formula, space group, case, experiment, functional, remark, result
aluminum telluride AlTe, #166, started as R-3m, -, r²SCAN+D3(BJ), -, E − E(R3m) 1.87 meV atom⁻¹
anti-La2O3-type Mg3Sb2, -, +1.5% uniaxial strain along [0001], "unstrained Mg3Sb2 (hexagonal, P-3m1): band gap 0.82 eV", PBE0, -, computed VBM–CBM gap 1.26 eV
NaLiNi2O4, P-1, -, -, LDA+U+SOC, -, magnetization M 0.25 μB per atom
BAl3N2As2, #156, -, -, rMS-RPBEl, -, formation enthalpy 0.10 eV per atom
SrRu2As2, I4/mmm, -, -, GGA-PBEsol, -, ab-plane electron-phonon resistivity at 300 K 47.77 μΩ cm; e-ph resistivity at 300 K (I ∥ c) 26.37 μΩ cm; electron-phonon coupling strength λ 0.414; conduction-electron mean free path at 300 K 6.242 nm
IrPdCuGa, F-43m, -, -, SOGGA, -, bulk modulus K 229 GPa
Sr2TeI2, #164, -, -, r²SCAN+rVV10, -, formation enthalpy -2.13 eV per atom
Sc3K3Se2STe3, #8, -0.8% uniaxial strain along [100], -, r²SCAN, -, energy relative to the unstrained structure 0.365 meV atom⁻¹; tension-positive uniaxial stress -0.511 GPa
ordered Mg0.5Cd0.5Se, #123, -, -, BEEF-vdW, -, average DOS within approximately ±0.2 eV of the Fermi level 0.170 states/eV per atom; Fermi velocity averaged over the Fermi surface 2.860 10⁵ m/s
beta-SrCN2, #166, at 4 GPa, -, GGA-PBEsol, -, directionally averaged hole effective mass (harmonic mean) 0.806 m_e
magnesium silver gallium selenide Mg2AgGaSe4, #121, -, -, r²SCAN, doubtful, directionally averaged hole effective mass (harmonic mean) 0.591 m_e
AlB2-type ZrB2, -, -2.4% uniaxial strain along [1-100], -, r²SCAN, -, lowest Γ-point phonon frequency excluding acoustic modes (imaginary reported as negative) 448.7 1/cm